Calculated properties

Crystal; Symmetry; System; Theory; Remark; Specific surface energy [J m-2]
LaCdAsSe; P3m1, no. 156; (01-11) slab; r²SCAN+rVV10; may be polar; 0.70
Ta3WSi2; Fmm2, no. 42; (100) slab; r²SCAN; -; 2.83
BaAg2GeS4; I-42m, no. 121; (001) slab; r²SCAN+rVV10; -; 0.50
TiSn2; P6222, no. 180; (0001) slab; r²SCAN; -; 1.13
α-TiCr2; -; (110) slab, NM calculation; r²SCAN; -; 3.29
LuSc2WRu4; R-3m; (0001) surface; r²SCAN; -; 2.15
NaTi3VO3; R3m, no. 160; (0001) slab; r²SCAN+rVV10; -; 1.07
Bi3HfTiTa11O36; P1; (20-1) surface; r²SCAN; may be polar; 0.90
AgCr2Se4; R-3m, no. 166; (01-12) slab; r²SCAN; -; 0.41
LiAlTeSe; Pna21; (100) surface; r²SCAN+rVV10; -; 0.53
Nb2GeC MAX phase; P63/mmc; (10-11) surface; r²SCAN; -; 2.15
Y2WO6; P2/c, no. 13; (013) slab; r²SCAN; may be polar; 1.16
Li2CuAl; F-43m, no. 216; (110) slab; r²SCAN; -; 1.00
Nb2Ni5Cu; Pm, no. 6; (20-1) slab, NM calculation; r²SCAN; -; 2.44
Ba3CaH2S3; P4/mmm, no. 123; (001) slab; r²SCAN; -; 0.37
Be2AlSbTe2; Imm2, no. 44; (010) slab; r²SCAN+rVV10; -; 0.69
LiNi2Al; Fm-3m, no. 225; (331) slab; r²SCAN; -; 1.73
Nd2Ru2Al2B; I4/mmm, no. 139; (001) slab; r²SCAN; -; 0.70
KScTe2; R-3m, no. 166; (10-14) slab; r²SCAN+rVV10; -; 0.37
Zr5Al13Ge2; I4/m; (121) surface; r²SCAN; -; 1.63
LiMg2Hg2AlS6; P1; (100) surface; r²SCAN+rVV10; -; 0.47
LaCoAl; P4/nmm, no. 129; (001) slab; r²SCAN; -; 0.44
TiBe8Ge7P16; P-4, no. 81; (101) slab; r²SCAN; may be polar; 1.26
LiBiCuSbS4; Pmn21, no. 31; (001) slab; r²SCAN+D4; -; 0.34
SrCuGa; P213; (100) surface; r²SCAN; -; 0.91
AlTa2N3; P63/mmc; (10-12) surface; r²SCAN; -; 3.02
W3Te2Se4; Cm, no. 8; (201) slab; r²SCAN+rVV10; may be polar; 0.99
ScHf6N8; Fm-3m, no. 225; (100) slab; r²SCAN; -; 1.61
Fe3Al2Si4; Cmcm; (113) surface, no spin; r²SCAN; -; 1.92
Tm2CuAl; P4/mmm, no. 123; (111) slab; r²SCAN; -; 1.42
Ta36InSi17C18; R3m, no. 160; (10-11) slab; r²SCAN; -; 2.26
Cu3O4; C2/m; (100) surface; r²SCAN+U+rVV10; -; 0.46